Calculated properties

formula, symmetry, method, result
Bi₃CuPd₁₂, "P4/mmm, #123", DFT (r2SCAN), unscreened plasma energy of the conduction electrons 2.14 eV; unscreened plasma energy (minimum over polarisation directions) 1.79 eV; plasmonic quality factor −ε_1/ε_2 at 633 nm 0.17; total solar absorptance of an opaque surface 35 %; visible light transmittance of a 10 nm film 15 %; width of the energy range where the principal components of Re ε differ in sign 0.00 eV
Al₈La₃Sr, "R3m, #160", DFT (r2SCAN), unscreened plasma energy of the conduction electrons 3.36 eV; unscreened plasma energy (minimum over polarisation directions) 3.22 eV; lowest plasmon energy ħω_pl 12.93 eV; plasmonic quality factor −ε_1/ε_2 at 633 nm 0.17; total solar absorptance of an opaque surface 36 %; visible light transmittance of a 10 nm film 19 %
PdNiHf, "Amm2, #38", DFT (r2SCAN), unscreened plasma energy of the conduction electrons 3.64 eV; unscreened plasma energy (minimum over polarisation directions) 2.10 eV; lowest plasmon energy ħω_pl 11.84 eV; total solar absorptance of an opaque surface 47 %; visible light transmittance of a 10 nm film 24 %; width of the energy range where the principal components of Re ε differ in sign 0.00 eV
TiScB₄, "Immm, #71", DFT (r2SCAN), unscreened plasma energy of the conduction electrons 5.10 eV; unscreened plasma energy (minimum over polarisation directions) 4.98 eV; lowest plasmon energy ħω_pl 21.33 eV; total solar absorptance of an opaque surface 49 %; visible light transmittance of a 10 nm film 24 %; width of the energy range where the principal components of Re ε differ in sign 0.00 eV